DFT results

## niobium trialuminide (NbAl₃) [I4/mmm], V_Al–N complex, most stable of the nonequivalent Al vacancy sites
PBEsol on rescaled r2SCAN geometries results
remark: not checked against measurements
base-10 logarithm of the number of vacancies per host atom needed to bind half of the nitrogen atoms at 100 °C: -18.6
base-10 logarithm of the number of vacancies per host atom needed to bind half of the nitrogen atoms at 400 °C: -10.7
base-10 logarithm of the number of vacancies per host atom needed to bind half of the nitrogen atoms at 800 °C: -7.0

## titanium(IV) carbide (TiC) [Fm3̄m], V_Ti–N complex
PBEsol on rescaled r2SCAN geometries results
remark: not checked against measurements; the lowest interstitial has a host atom off its site, which may take a high barrier to reach; in the undisturbed crystal it would dissolve less, bind to vacancies much more strongly and perhaps move faster; the lone vacancy reconstructs, with host C displaced off the lattice sites
base-10 logarithm of the number of vacancies per host atom needed to bind half of the nitrogen atoms at 100 °C: -37.9
base-10 logarithm of the number of vacancies per host atom needed to bind half of the nitrogen atoms at 400 °C: -20.6
base-10 logarithm of the number of vacancies per host atom needed to bind half of the nitrogen atoms at 800 °C: -12.7